compound & symmetry & functional & result \\
\hline
orthorhombic Li₃IrH₄ & Cmcm, no. 63 & r2SCAN shifted to the HSE06 gap & energy at which direct absorption first reaches 10 per micrometre 0.77 eV; limiting efficiency of a 0.5-micrometre-thick solar cell based on the direct absorption spectrum 20.7 % \\
Au3Si & Pmmn & r2SCAN & volume 17.6 Å^3/atom \\